First-principles data

- MnPtGe (P63/mmc): HSE06 (remark: doubtful: it includes the strain energy of another functional's geometry) formation energy per atom -0.50 eV/atom
- Zn7CaO12 (Im-3): r2SCAN (remark: doubtful: it includes the strain energy of another functional's geometry) formation energy per atom -1.13 eV/atom
- CuCrV2 (P4/mmm): HSE06 formation energy per atom 0.37 eV/atom
- GaCdAg2La4 (R-3m): PBEsol formation energy per atom -0.33 eV/atom
- La2YCu3O6 (C2/m): PBEsol formation energy per atom -2.38 eV/atom
- WPS5 (C2/c): r²SCAN+SOC (remark: doubtful: it includes the strain energy of another functional's geometry) formation energy per atom -0.28 eV/atom
- SnMg5Se4Te2 (P3m1): r2SCAN formation energy per atom -1.09 eV/atom
- Ba2OsN2 (I4/mmm): r2SCAN (remark: doubtful: it includes the strain energy of another functional's geometry) formation energy per atom -0.58 eV/atom
- Al6CuNiIr2 (Amm2): r2SCAN formation energy per atom -0.62 eV/atom
- Cd4HfSiO8 (P2/m): HSE06 formation energy per atom -1.93 eV/atom
- In2Pd4LaMg (R-3m): r2SCAN formation energy per atom -0.74 eV/atom
- TlFe2Te3 (Cmcm): r2SCAN (remark: doubtful: it includes the strain energy of another functional's geometry) formation energy per atom -0.03 eV/atom
- PtTiGe (P21/m): PBEsol formation energy per atom -0.64 eV/atom
- Ga2ZnGeO6 (P-3m1): SevenNet-l3i5+D3(BJ) (machine-learned potential) formation energy per atom -1.62 eV/atom
- Cu2SrGeO4 (I-42m): PBEsol+D3 (remark: doubtful: it includes the strain energy of another functional's geometry) formation energy per atom -1.52 eV/atom
- Sn3Pb5 (P4/mmm): PBEsol formation energy per atom 0.00 eV/atom
- Al4NiCuRu2 (P4mm): TM formation energy per atom -0.56 eV/atom
- SnIn4S4 (Pa-3): PBEsol formation energy per atom -0.50 eV/atom
- Ca2MgAg4Ga3 (P-4m2): r2SCAN formation energy per atom -0.29 eV/atom
- Lu2O2Cl5 (Cmmm): r2SCAN formation energy per atom -1.73 eV/atom
- Nb2MoC (Cmcm): PBEsol formation energy per atom -0.08 eV/atom
- AlPd2Ni3 (C2/m): HSE06 (remark: doubtful: it includes the strain energy of another functional's geometry) formation energy per atom -0.21 eV/atom
- Sr2BiI (Imma): WC (remark: doubtful: it includes the strain energy of another functional's geometry) formation energy per atom -1.46 eV/atom
- Sc4CoNi3Ga8 (Cm): r2SCAN formation energy per atom -0.65 eV/atom
- VTa2TiS8 (P2/m): LDA (remark: doubtful) formation energy per atom -1.36 eV/atom
- SnGeSe4 (P-42c): LDA (remark: doubtful: it relaxed to a cell whose proportions differ from the given one's by over 8%) formation energy per atom -0.22 eV/atom
- SnPbTe2 (Amm2): TPSS (remark: doubtful: it includes the strain energy of another functional's geometry) formation energy per atom -0.33 eV/atom
- TaTi5Pt2 (P-4m2): vdW-DF-cx (remark: doubtful: it includes the strain energy of another functional's geometry) formation energy per atom -0.65 eV/atom
- bulk Janus 2H-MoSSe: RPA@r²SCAN formation energy per atom -0.62 eV/atom
- ZnLi2SiS2Te2 (C2): r2SCAN formation energy per atom -0.87 eV/atom
- In6P2AsSb3 (P3m1): SevenNet-l3i5 (machine-learned potential) formation energy per atom -0.14 eV/atom
- Ta3TiSSe7 (Pm): optB88-vdW formation energy per atom -0.96 eV/atom